First-principles data

| Compound | Case | Theory | Remark | Result |
|---|---|---|---|---|
| α-cristobalite SiO2(101) with 4.9 Q³ silanols/nm² | C atom (in C4H10InO3; bonded to 3 H and C; one of 2 alike) of the adsorbed product of the step O-InEt2* + O3 → O-InEt(OOOEt)* (earlier: InEt3 binds at O-H and loses Et as C2H6), surface coverage 0.61 nm⁻² | HSE06 ΔSCF on r2SCAN+rVV10 geometries | not checked against measurements; the product may have lower forms | core-level C 1s binding-energy shift (relative to C bonded to 3 H and C in gaseous InEt3) 0.07 eV |
| OH-terminated amorphous HfO2 (6.7 OH nm⁻²) | C atom (bonded to O and 2 C; one of 2 alike) of intact adsorbed acetylacetone (enol), surface coverage 0.84 nm⁻² | r2SCAN ΔSCF on r2SCAN+rVV10 geometries | not checked against measurements; one small patch, and a learned potential made the glass; less sure, as electrons probably drifted into a level that the hole pulls down | ΔBE of C 1s with respect to C bonded to O and 2 C in isolated acetylacetone (C-O 1.25 Å, C-C 1.43 to 1.50 Å) -0.57 eV; final-state (screening) part of the C 1s shift (relative to C bonded to O and 2 C in gaseous Hacac, C-O 1.25 Å, C-C 1.43 to 1.50 Å) -1.35 eV |